{"compound": "Sr3CaPd4Ag4", "space_group": "Pmm2", "method": "DFT (PBEsol)", "electronic DOS in a window of about ±0.4 eV centered on the Fermi energy [states/eV per atom]": 0.333, "isotropic shear modulus μ (Hill approximation) [GPa]": 32.11, "modulus of elasticity (Hill average) [GPa]": 84.82, "highest phonon frequency at q = 0 for the cell used in the calculation [cm^-1]": 213.1, "ΔH_mix relative to CaPdAg (Imma) and SrPdAg (Imma) [meV atom⁻¹]": 1.613, "Hill-averaged Poisson ratio": 0.321}